Within r2SCAN, CaCu4S3 in R-3m, no. 166 is found to have a net moment of 0.00 μB per atom.
Ag7Ga6Te13(001) surface in C2, no. 5 was studied in r2SCAN, where its adsorption energy of whole H2O in r2SCAN equals -0.42 eV.
Within r2SCAN+rVV10, Be7P3ON9 in Pmc21, no. 26 is found to have a density of 3.22 g/cm³, an energy above competing phases of 5 meV/atom and a cohesive energy of 5.60 eV/atom.
Tb5Ag2Sb(201) surface in Pna21, no. 33 was studied in r2SCAN+rVV10, where its surface energy equals 1.21 J/m².
Within r2SCAN, Ag3GeO4(110) surface in P-43n, no. 218 is found to have a surface energy of 0.61 J/m².
In experiments on Ni3B (orthorhombic, Pnma), the density is 8.2 g/cm³ (theoretical density). Within r2SCAN, Ni3B in I-4, no. 82 is found to have a density of 8.58 g/cm³, a cohesive energy of 5.24 eV/atom and a states at Fermi level of 0.666 per eV per atom.
WCo5NiAl in P4/mmm was studied in r2SCAN, where its volume equals 11.5 Å³ per atom.
Within r2SCAN+rVV10, NaAlSnP2(0001) surface in R3m, no. 160 (remark: may be polar) is found to have a surface energy of 0.62 J/m².
Pb2HfS4 in Pbam, no. 55 was studied in r2SCAN+rVV10, where its energy of formation equals -1.14 eV per atom.
GaAl2Sb3 in Pmn21, no. 31 was studied in r2SCAN+rVV10, where its energy of formation equals -0.23 eV per atom.
VNiPt(111) surface in Cmcm, no. 63 was studied in r2SCAN, where its surface energy equals 2.32 J/m².
Ti6C2N in P42/mnm, no. 136 was studied in r2SCAN, where its bulk modulus equals 202 GPa.
Within r2SCAN, Na2Gd2HfSi3O12 in Ibca, no. 73 is found to have a shear modulus of 61 GPa and a Young's modulus of 158 GPa.
Ba4AgHgGeSb in P4/mmm was studied in r2SCAN, where its shear modulus equals 19 GPa and its Young's modulus equals 47 GPa.
Within r2SCAN+rVV10, Sr3Sn4As4 in C2/m is found to have a bulk modulus of 46 GPa.
Experiment gives NbS2 (phase not stated) a density of 4.4 g/cm³ and a cohesive energy of 5.68 eV per atom. NbS2 in I4/mcm was studied in r2SCAN, where its density equals 3.71 g/cm³, its energy above competing phases equals 193 meV/atom and its cohesive energy equals 5.13 eV/atom.